Computed values

SrTiO$_{3}$ (perovskite, 4 f.u. cell, 1 Zr in place of Ti), stress-free, space group P1, pseudocubic axes a ≤ b ≤ c, single domain at 0 K and fixed strain
functional: PBEsol
remark: the same calculation in r2SCAN+rVV10 missed its lab check; a very soft mode makes the permittivity uncertain along one axis; the cell is polar, so this may be a frozen ferroelectric's response; omits the quantum motion that keeps real SrTiO3 non-polar
minimum principal static relative permittivity: 52.1
median eigenvalue of the static permittivity tensor ε$_{s}$: 104
maximum static dielectric eigenvalue ε$_{max}$: 115

rutile TiO$_{2}$ supercell (8 formula units) containing 2 interstitial H plus 1 Be substituting for Ti, lowest arrangement found, stress-free, space group P1, the ideal rutile cell's axes a ≤ b, single domain at 0 K and fixed strain
functional: r2SCAN+rVV10 with PBEsol's Born charges and ε∞
remark: this method missed its lab check; the rutile cell is partly reconstructed; the cell is polar, so this may be a frozen ferroelectric's response; undoped rutile TiO2 comes out much too soft
minimum principal static relative permittivity: 43.0
median eigenvalue of the static permittivity tensor ε$_{s}$: 47.5
maximum static dielectric eigenvalue ε$_{max}$: 69.6

Bi-doped rutile TiO$_{2}$ with 2 Bi replacing Ti and 1 O vacancy per 12 formula units, lowest arrangement found, stress-free, space group P1, the ideal rutile cell's axes a ≤ b, single domain at 0 K and fixed strain
functional: LDA
remark: the same calculation in r2SCAN+rVV10 missed its lab check; the rutile cell is partly reconstructed; the rutile cell can't hold a distortion that may lower it; functionals disagree on whether it's polar; the cell is polar, so this may be a frozen ferroelectric's response; undoped rutile TiO2 comes out much too soft
minimum principal static relative permittivity: 44.7
median eigenvalue of the static permittivity tensor ε$_{s}$: 50.7
maximum static dielectric eigenvalue ε$_{max}$: 55.4

rutile TiO$_{2}$, (110) film at +0.5% biaxial strain, space group Ima2, the ideal rutile cell's axes a ≤ b, single domain at 0 K and fixed strain
functional: PBEsol
remark: the same calculation in r2SCAN+rVV10 missed its lab check; undoped rutile TiO2 comes out much too soft
minimum principal static relative permittivity: 219
median eigenvalue of the static permittivity tensor ε$_{s}$: 288
maximum static dielectric eigenvalue ε$_{max}$: 1120

perovskite-type BaSnO$_{3}$, (110) film at +2% biaxial strain, space group Ibam, pseudocubic axes a ≤ b, single domain at 0 K and fixed strain
functional: PBEsol
remark: not checked against measurements; its symmetry isn't settled; the gap is narrow, which makes responses unsure
minimum principal static relative permittivity: 20.5
median eigenvalue of the static permittivity tensor ε$_{s}$: 24.6
maximum static dielectric eigenvalue ε$_{max}$: 24.6

perovskite-type CaGeO$_{3}$, stress-free, space group Pnma, pseudocubic axes a ≤ b ≤ c, single domain at 0 K and fixed strain
functional: LDA
minimum principal static relative permittivity: 16.8
median eigenvalue of the static permittivity tensor ε$_{s}$: 17.9
maximum static dielectric eigenvalue ε$_{max}$: 18.0

rutile-type TiO$_{2}$ with 1 Al on the Ti sublattice and 1 F on the O sublattice per 8-formula-unit cell, lowest arrangement found, (110) film at -2% biaxial strain, space group Cm, the ideal rutile cell's axes a ≤ b, single domain at 0 K and fixed strain
functional: PBEsol
remark: the same calculation in r2SCAN+rVV10 missed its lab check; the cell is polar, so this may be a frozen ferroelectric's response; undoped rutile TiO2 comes out much too soft
minimum principal static relative permittivity: 36.7
median eigenvalue of the static permittivity tensor ε$_{s}$: 49.4
maximum static dielectric eigenvalue ε$_{max}$: 83.0

anatase TiO$_{2}$ supercell of 8 formula units with 1 Al and 1 P substituting for Ti, lowest arrangement found, stress-free, space group P1, the ideal anatase cell's axes a ≤ b, single domain at 0 K and fixed strain
functional: LDA
remark: the same calculation in r2SCAN+rVV10 missed its lab check
minimum principal static relative permittivity: 17.6
median eigenvalue of the static permittivity tensor ε$_{s}$: 29.8
maximum static dielectric eigenvalue ε$_{max}$: 36.7

SrTiO$_{3}$ (perovskite, 8 f.u. cell, 1 La in place of Sr, 1 Al in place of Ti), one quasi-random cell, stress-free, space group P1, pseudocubic axes a ≤ b ≤ c, single domain at 0 K and fixed strain
functional: r2SCAN+rVV10 with PBEsol's Born charges and ε∞
remark: this method missed its lab check; the cell is polar, so this may be a frozen ferroelectric's response; omits the quantum motion that keeps real SrTiO3 non-polar
minimum principal static relative permittivity: 215
median eigenvalue of the static permittivity tensor ε$_{s}$: 247
maximum static dielectric eigenvalue ε$_{max}$: 385

rutile TiO$_{2}$ supercell (8 formula units) containing 1 interstitial H plus 1 Dy substituting for Ti, lowest arrangement found, stress-free, space group P1, the ideal rutile cell's axes a ≤ b, single domain at 0 K and fixed strain
functional: LDA
remark: the same calculation in r2SCAN+rVV10 missed its lab check; undoped rutile TiO2 comes out much too soft
minimum principal static relative permittivity: 33.7
median eigenvalue of the static permittivity tensor ε$_{s}$: 70.5
maximum static dielectric eigenvalue ε$_{max}$: 91.4

anatase TiO$_{2}$ supercell of 8 formula units with 2 La and 1 W substituting for Ti, lowest arrangement found, stress-free, space group P1, the ideal anatase cell's axes a ≤ b, single domain at 0 K and fixed strain
functional: r2SCAN+rVV10 with PBEsol's Born charges and ε∞
remark: this method missed its lab check; the anatase cell is probably only metastable; the anatase cell is partly reconstructed
minimum principal static relative permittivity: 15.7
median eigenvalue of the static permittivity tensor ε$_{s}$: 26.4
maximum static dielectric eigenvalue ε$_{max}$: 42.0

perovskite-type SrHfO$_{3}$ with 1 Sr atom and 1 O atom removed from a cell of 8 formula units, lowest arrangement found, stress-free, space group Pm, pseudocubic axes a ≤ b ≤ c, single domain at 0 K and fixed strain
functional: LDA
remark: the same calculation in r2SCAN+rVV10 missed its lab check
minimum principal static relative permittivity: 21.0
median eigenvalue of the static permittivity tensor ε$_{s}$: 24.5
maximum static dielectric eigenvalue ε$_{max}$: 26.1

rutile TiO2, (111) film strained 25% of the way to the lattice of SnO2, space group C2, the ideal rutile cell's axes a ≤ b, single domain at 0 K and fixed strain
functional: PBEsol
remark: the same calculation in r2SCAN+rVV10 missed its lab check; its symmetry isn't settled; undoped rutile TiO2 comes out much too soft
minimum principal static relative permittivity: 181
median eigenvalue of the static permittivity tensor ε$_{s}$: 188
maximum static dielectric eigenvalue ε$_{max}$: 910

Al-doped rutile TiO$_{2}$ with 2 Al replacing Ti and 1 O vacancy per 24 formula units, lowest arrangement found, stress-free, space group Amm2, the ideal rutile cell's axes a ≤ b, single domain at 0 K and fixed strain
functional: r2SCAN+rVV10 with PBEsol's Born charges and ε∞
remark: this method missed its lab check; functionals disagree over twofold along one direction; functionals disagree on whether it's polar; the cell is polar, so this may be a frozen ferroelectric's response; undoped rutile TiO2 comes out much too soft
minimum principal static relative permittivity: 115
median eigenvalue of the static permittivity tensor ε$_{s}$: 142
maximum static dielectric eigenvalue ε$_{max}$: 399

rutile-based superlattice of TiO$_{2}$ and GeO$_{2}$ layered parallel to the (101) plane, 2 and 1 cation planes in turn, stress-free, space group P21/c, the ideal rutile cell's axes, single domain at 0 K and fixed strain
functional: LDA
remark: the same calculation in r2SCAN+rVV10 missed its lab check; undoped rutile TiO2 comes out much too soft
minimum principal static relative permittivity: 34.4
median eigenvalue of the static permittivity tensor ε$_{s}$: 36.8
maximum static dielectric eigenvalue ε$_{max}$: 45.6

perovskite SrTiO3 with 1 Zr for Ti in 4 formula units, (111) film clamped to the lattice of SrRuO3, space group P1, pseudocubic axes a ≤ b ≤ c, single domain at 0 K and fixed strain
functional: LDA
remark: the same calculation in r2SCAN+rVV10 missed its lab check; a very soft mode makes the permittivity uncertain normal to the film; functionals disagree over twofold along one direction; for one orientation of the dopants; the cell is polar, so this may be a frozen ferroelectric's response; omits the quantum motion that keeps real SrTiO3 non-polar
minimum principal static relative permittivity: 62.0
median eigenvalue of the static permittivity tensor ε$_{s}$: 190
maximum static dielectric eigenvalue ε$_{max}$: 369

SrTiO$_{3}$ (perovskite, 8 f.u. cell, 4 Ca in place of Sr), one quasi-random cell, (001) film at +1% biaxial strain, space group Pm, pseudocubic axes a ≤ b, single domain at 0 K and fixed strain
functional: r2SCAN+rVV10 with PBEsol's Born charges and ε∞
remark: this method missed its lab check; the perovskite cell's tilts and polarity may come from its cation order; for one orientation of the dopants; the cell is polar, so this may be a frozen ferroelectric's response; omits the quantum motion that keeps real SrTiO3 non-polar
minimum principal static relative permittivity: 35.1
median eigenvalue of the static permittivity tensor ε$_{s}$: 96.6
maximum static dielectric eigenvalue ε$_{max}$: 199

anatase TiO2 with 2 La for Ti and 1 O vacancy in 16 formula units, lowest arrangement found, stress-free, space group P1, the ideal anatase cell's axes a ≤ b, single domain at 0 K and fixed strain
functional: PBEsol
remark: the same calculation in r2SCAN+rVV10 missed its lab check; the anatase cell is partly reconstructed; functionals give different space groups; the cell is polar, so this may be a frozen ferroelectric's response
minimum principal static relative permittivity: 26.0
median eigenvalue of the static permittivity tensor ε$_{s}$: 43.0
maximum static dielectric eigenvalue ε$_{max}$: 65.1

B1-MgO/B1-BeO (001) superlattice, 3 and 1 cation planes in turn, stress-free, space group P21, pseudocubic axes a ≤ b, single domain at 0 K and fixed strain
functional: PBEsol
remark: not checked against measurements; functionals disagree over twofold along one direction; functionals give different space groups; r2SCAN+rVV10 misses the rise in permittivity seen in real (Be,Mg)O films
minimum principal static relative permittivity: 9.77
median eigenvalue of the static permittivity tensor ε$_{s}$: 10.2
maximum static dielectric eigenvalue ε$_{max}$: 18.1

Sc-doped rutile TiO$_{2}$ with 2 Sc replacing Ti and 1 O vacancy per 8 formula units, lowest arrangement found, (110) film at -2% biaxial strain, space group Imm2, the ideal rutile cell's axes a ≤ b, single domain at 0 K and fixed strain
functional: r2SCAN+rVV10 with PBEsol's Born charges and ε∞
remark: this method missed its lab check; for one orientation of the dopants; undoped rutile TiO2 comes out much too soft
minimum principal static relative permittivity: 17.0
median eigenvalue of the static permittivity tensor ε$_{s}$: 31.8
maximum static dielectric eigenvalue ε$_{max}$: 33.5

rutile-based superlattice of TiO$_{2}$ and GeO$_{2}$ layered parallel to the (001) plane, 1 and 1 cation planes in turn, stress-free, space group Cmmm, the ideal rutile cell's axes a ≤ b, single domain at 0 K and fixed strain
functional: PBEsol
remark: the same calculation in r2SCAN+rVV10 missed its lab check; undoped rutile TiO2 comes out much too soft
minimum principal static relative permittivity: 26.7
median eigenvalue of the static permittivity tensor ε$_{s}$: 38.1
maximum static dielectric eigenvalue ε$_{max}$: 179

rutile TiO2 with 1 Hf for Ti in 8 formula units, (110) film at +2% biaxial strain, space group C2/m, the ideal rutile cell's axes a ≤ b, single domain at 0 K and fixed strain
functional: r2SCAN+rVV10 with PBEsol's Born charges and ε∞
remark: this method missed its lab check; functionals disagree on whether it's polar; for one orientation of the dopants; its symmetry isn't settled; undoped rutile TiO2 comes out much too soft
minimum principal static relative permittivity: 108
median eigenvalue of the static permittivity tensor ε$_{s}$: 600
maximum static dielectric eigenvalue ε$_{max}$: 4330

perovskite SrHfO3 with 1 Al for Hf and 1 F for O in 8 formula units, lowest arrangement found, stress-free, space group P1, pseudocubic axes a ≤ b ≤ c, single domain at 0 K and fixed strain
functional: LDA
remark: the same calculation in r2SCAN+rVV10 missed its lab check
minimum principal static relative permittivity: 22.8
median eigenvalue of the static permittivity tensor ε$_{s}$: 24.9
maximum static dielectric eigenvalue ε$_{max}$: 34.7

rutile TiO2 with 1 Si for Ti in 8 formula units, (001) film at +2% biaxial strain, space group C2, the ideal rutile cell's axes a ≤ b, single domain at 0 K and fixed strain
functional: LDA
remark: the same calculation in r2SCAN+rVV10 missed its lab check; functionals disagree on how polar it is; the cell is polar, so this may be a frozen ferroelectric's response; undoped rutile TiO2 comes out much too soft
minimum principal static relative permittivity: 62.5
median eigenvalue of the static permittivity tensor ε$_{s}$: 145
maximum static dielectric eigenvalue ε$_{max}$: 181